First-principles data

NaLi2CoF6 (P1) / r2SCAN+U shifted to the HSE06 gap / refractive index at long wavelengths 1.48 / electronic permittivity 2.18 / refractive index at 589 nm 1.49 / birefringence at long wavelengths 0.056 / birefringence at 589 nm 0.063 / Abbe number 37
monoclinic LiBa₂Fe₂N₃ (C2/c, no. 15) / r2SCAN shifted to the HSE06 gap / refractive index at long wavelengths 2.86 / electronic permittivity 8.18 / refractive index at 589 nm 3.47 / birefringence at long wavelengths 0.556 / birefringence at 589 nm 1.137 / onset of direct absorption at 1 per μm 1.62 eV
trigonal CeGaSbO₆ (P-31c, no. 163) / r2SCAN shifted to the HSE06 gap / refractive index at long wavelengths 2.06 / electronic permittivity 4.24 / refractive index at 589 nm 2.13 / birefringence at long wavelengths 0.020 / birefringence at 589 nm 0.031 / Abbe number 18
tetragonal Ti₃Ni₄As₄ (I-42m, no. 121) / r2SCAN shifted to the HSE06 gap / refractive index at long wavelengths 4.19 / electronic permittivity 17.6 / refractive index at 589 nm 5.55 / birefringence at long wavelengths 0.022 / birefringence at 589 nm 0.158 / onset of direct absorption at 1 per μm 1.46 eV
orthorhombic bismuth copper oxysulfide (BiCuOS) (C222₁, no. 20) / r2SCAN shifted to the HSE06 gap / refractive index at long wavelengths 2.73 / electronic permittivity 7.43 / refractive index at 589 nm 3.03 / birefringence at long wavelengths 0.065 / birefringence at 589 nm 0.169 / onset of direct absorption at 1 per μm 2.24 eV
Fe3V2W(PO4)6 (R3) / r2SCAN+U shifted to the HSE06 gap / refractive index at long wavelengths 1.90 / electronic permittivity 3.60 / refractive index at 589 nm 1.52 / birefringence at long wavelengths 0.182 / birefringence at 589 nm 0.618 / onset of direct absorption at 1 per μm 1.62 eV
orthorhombic lanthanum orthochromite (LaCrO₃) (Imma, no. 74) / r2SCAN+U shifted to the HSE06 gap / refractive index at long wavelengths 2.17 / electronic permittivity 4.72 / refractive index at 589 nm 2.22 / birefringence at long wavelengths 0.037 / birefringence at 589 nm 0.038 / Abbe number 35
cubic LiYPdGe (F-43m, no. 216) / r2SCAN shifted to the HSE06 gap / refractive index at long wavelengths 4.45 / electronic permittivity 19.8 / refractive index at 589 nm 4.44 / onset of direct absorption at 1 per μm 1.09 eV / computed onset above band gap 0.48 eV / onset of direct absorption at 10 per μm 1.11 eV
orthorhombic BaLaAuTe₂S (Cmcm, no. 63) / r2SCAN+rVV10 shifted to the HSE06 gap / refractive index at long wavelengths 2.86 / electronic permittivity 8.17 / refractive index at 589 nm 3.36 / birefringence at long wavelengths 0.063 / birefringence at 589 nm 0.281 / onset of direct absorption at 1 per μm 2.00 eV
NaCo(SO4)F·2H2O (P21/m) / r2SCAN+U shifted to the HSE06 gap / refractive index at long wavelengths 1.55 / electronic permittivity 2.41 / refractive index at 589 nm 1.56 / birefringence at long wavelengths 0.016 / birefringence at 589 nm 0.017 / Abbe number 74
triclinic C₁₀H₈ClN₃O₄ (P-1, no. 2) / r2SCAN+rVV10 shifted to the HSE06 gap / refractive index at long wavelengths 1.90 / electronic permittivity 3.60 / refractive index at 589 nm 2.07 / birefringence at long wavelengths 0.665 / birefringence at 589 nm 0.988 / onset of direct absorption at 1 per μm 2.70 eV
orthorhombic Rb₂TeOF₄ (Cmcm, no. 63) / r2SCAN shifted to the HSE06 gap / refractive index at long wavelengths 1.57 / electronic permittivity 2.48 / refractive index at 589 nm 1.59 / birefringence at long wavelengths 0.021 / birefringence at 589 nm 0.021 / Abbe number 48
Ca2FeN2 (Pnma) / r2SCAN shifted to the HSE06 gap / refractive index at long wavelengths 2.72 / electronic permittivity 7.41 / refractive index at 589 nm 3.23 / birefringence at long wavelengths 0.290 / birefringence at 589 nm 0.620 / onset of direct absorption at 1 per μm 1.87 eV
triclinic Ti₁₁O₁₄ (P-1, no. 2) / r2SCAN+U shifted to the HSE06 gap / refractive index at long wavelengths 3.75 / electronic permittivity 14.0 / refractive index at 589 nm 2.58 / birefringence at long wavelengths 0.855 / birefringence at 589 nm 0.733 / onset of direct absorption at 1 per μm 1.01 eV
tetragonal Rb₃Mn₂F₇ (I4/mmm, no. 139) / r2SCAN+U shifted to the HSE06 gap / refractive index at long wavelengths 1.48 / electronic permittivity 2.20 / refractive index at 589 nm 1.49 / birefringence at long wavelengths 0.001 / birefringence at 589 nm 0.001 / Abbe number 80
CsHgBr2 (I-42m) / r2SCAN+rVV10 shifted to the HSE06 gap / refractive index at long wavelengths 2.17 / electronic permittivity 4.71 / refractive index at 589 nm 2.34 / birefringence at long wavelengths 0.271 / birefringence at 589 nm 0.184 / onset of direct absorption at 1 per μm 1.29 eV
KAgBr6 (P-1) / r2SCAN+rVV10 shifted to the HSE06 gap / refractive index at long wavelengths 2.27 / electronic permittivity 5.15 / refractive index at 589 nm 2.75 / birefringence at long wavelengths 1.355 / birefringence at 589 nm 2.234 / onset of direct absorption at 1 per μm 2.10 eV
orthorhombic BaAg₄Se₃ (Cmcm, no. 63) / r2SCAN shifted to the HSE06 gap / refractive index at long wavelengths 3.00 / electronic permittivity 8.99 / refractive index at 589 nm 3.28 / birefringence at long wavelengths 0.163 / birefringence at 589 nm 0.202 / onset of direct absorption at 1 per μm 0.88 eV
trigonal CeNiCl₆ (P-31m, no. 162) / r2SCAN+U+rVV10 shifted to the HSE06 gap / refractive index at long wavelengths 1.92 / electronic permittivity 3.70 / refractive index at 589 nm 2.02 / birefringence at long wavelengths 0.190 / birefringence at 589 nm 0.243 / Abbe number 10
monoclinic Na₂SmBiSe₄ (P2/m, no. 10) / r2SCAN+rVV10 shifted to the HSE06 gap / refractive index at long wavelengths 2.75 / electronic permittivity 7.56 / refractive index at 589 nm 3.07 / birefringence at long wavelengths 0.210 / birefringence at 589 nm 0.332 / onset of direct absorption at 1 per μm 2.68 eV
LuI3 (R-3) / r2SCAN shifted to the HSE06 gap+SOC / refractive index at long wavelengths 2.11 / electronic permittivity 4.44 / refractive index at 589 nm 2.20 / birefringence at long wavelengths 0.035 / birefringence at 589 nm 0.046 / Abbe number 17
tetragonal terbium digermanate / r2SCAN shifted to the HSE06 gap / refractive index at long wavelengths 1.82 / electronic permittivity 3.32 / refractive index at 589 nm 1.84 / birefringence at long wavelengths 0.019 / birefringence at 589 nm 0.020 / Abbe number 52
trigonal Ac₂GeI₂ (P-3m1, no. 164) / r2SCAN+rVV10 shifted to the HSE06 gap / refractive index at long wavelengths 3.07 / electronic permittivity 9.43 / refractive index at 589 nm 2.46 / birefringence at long wavelengths 0.553 / birefringence at 589 nm 0.872 / onset of direct absorption at 1 per μm 0.84 eV
monoclinic TlBa₂PuO₆ (C2/m, no. 12) / r2SCAN shifted to the HSE06 gap / refractive index at long wavelengths 2.34 / electronic permittivity 5.46 / refractive index at 589 nm 2.63 / birefringence at long wavelengths 0.049 / birefringence at 589 nm 0.060 / onset of direct absorption at 1 per μm 2.28 eV
cubic HgRh₂Se₄ (Fd-3m, no. 227) / r2SCAN shifted to the HSE06 gap / refractive index at long wavelengths 3.77 / electronic permittivity 14.2 / refractive index at 589 nm 4.55 / onset of direct absorption at 1 per μm 1.20 eV / computed onset above band gap 0.25 eV / onset of direct absorption at 10 per μm 1.62 eV
monoclinic AgInO(SO₄) (C2/c, no. 15) / r2SCAN shifted to the HSE06 gap / refractive index at long wavelengths 1.78 / electronic permittivity 3.17 / refractive index at 589 nm 1.80 / birefringence at long wavelengths 0.059 / birefringence at 589 nm 0.064 / Abbe number 44
monoclinic CaCuCrSe₃ (P2₁/m, no. 11) / r2SCAN shifted to the HSE06 gap / refractive index at long wavelengths 3.00 / electronic permittivity 8.99 / refractive index at 589 nm 3.72 / birefringence at long wavelengths 0.205 / birefringence at 589 nm 0.534 / onset of direct absorption at 1 per μm 1.33 eV
β-gallium monosulfide (P6₃/mmc, no. 194) / r2SCAN+rVV10 shifted to the HSE06 gap / refractive index at long wavelengths 2.48 / electronic permittivity 6.17 / refractive index at 589 nm 2.62 / birefringence at long wavelengths 0.049 / birefringence at 589 nm 0.024 / onset of direct absorption at 1 per μm 2.94 eV [measured: refractive index = 2.715 (at 633 nm), electronic permittivity = 5.3 (hexagonal, along c)]
NaNdSe2 (R-3m) / r2SCAN+rVV10 shifted to the HSE06 gap / refractive index at long wavelengths 2.39 / electronic permittivity 5.71 / refractive index at 589 nm 2.56 / birefringence at long wavelengths 0.134 / birefringence at 589 nm 0.180 / onset of direct absorption at 1 per μm 3.32 eV
monoclinic Fe₄O₃F₅ (Pc, no. 7) / r2SCAN+U shifted to the HSE06 gap / refractive index at long wavelengths 2.01 / electronic permittivity 4.03 / refractive index at 589 nm 2.28 / birefringence at long wavelengths 0.121 / birefringence at 589 nm 0.511 / onset of direct absorption at 1 per μm 1.62 eV
orthorhombic Na₂TlGdO₄ (Fmmm, no. 69) / r2SCAN shifted to the HSE06 gap / refractive index at long wavelengths 2.05 / electronic permittivity 4.20 / refractive index at 589 nm 2.17 / birefringence at long wavelengths 0.023 / birefringence at 589 nm 0.031 / onset of direct absorption at 1 per μm 2.35 eV
monoclinic LiCu₃Ru₂O₆ (C2/m, no. 12) / r2SCAN shifted to the HSE06 gap / refractive index at long wavelengths 3.22 / electronic permittivity 10.3 / refractive index at 589 nm 3.69 / birefringence at long wavelengths 0.146 / birefringence at 589 nm 0.991 / onset of direct absorption at 1 per μm 1.60 eV